Computed values

| Formula | Case | Method | Remark | Ejection angle from the surface normal as the ZrO2 clears the surface [degrees] | Tangential translational energy of the ZrO2 fragment as it breaks free of the surface [eV] | Internal (rotational + vibrational) kinetic energy of the ejected ZrO2 as it comes clear [eV] | Kinetic energy of the substrate when the ZrO2 group clears the surface [eV] | Greatest atomic displacement in the substrate at the instant the recoiling ZrO2 escapes [Å] |
|---|---|---|---|---|---|---|---|---|
| hydroxylated monoclinic ZrO2(-111), 4.5 bridging OH groups per square nanometre | recoil ejection of Zr from the surface, Zr atom 2.05 Å below the topmost atom, with 6 Zr-O bonds to the surface, 23.0 eV recoil along the outward surface normal, 1.33 nm² cell, 0 K, single trajectory | r²SCAN molecular dynamics | may be off, as the trajectory didn't conserve energy well | 50 | 1.30 | 1.90 | 4.56 | 3.04 |